Calculated properties

formula & case & theory & remark & result \\
\hline
NH$_{2}$/NH-terminated β-Si$_{3}$N$_{4}$(0001) with 6.0 NH$_{2}$ nm⁻² and 6.0 NH nm⁻² & O atom (in a molecule with no bond to the surface; bonded to H and O; donating an H bond to N; one of 2 alike) of intact adsorbed H2O2, adsorbed at an areal density of 0.67/nm² & r2SCAN ΔSCF on r2SCAN+rVV10 geometries & its lab check passed, but had no case like this; less sure, as electrons probably drifted into a level that the hole pulls down & binding energy E$_{b}$ of the oxygen 1s level with respect to the vacuum level of the surface without adsorbates (calibrated to one measured line) 536.74 eV \\
clean Nb(110) slab & etch step CH3F(g) → CH3 (on 3 Nb) + F (on 3 Nb) (CH3F breaking its C-F bond), 1.23 nm^2 surface supercell & RPBE//r2SCAN+rVV10 & not checked against measurements & pre-reaction adsorption energy, negative for a bound state 0.08 eV; energy of the product relative to the separated reactants -2.58 eV \\